Calculations on CsPbCuS2 (cesium lead copper sulfide) [P2/c] with r2SCAN+SOC yield a spin-splitting energy ΔE (VB) of 0.00 meV, a linear spin-splitting coefficient for holes of 0.00 eV Å, a SOC-induced conduction-band spin splitting of 0.00 meV and a spin-splitting coefficient αCB of 0.00 eV Å.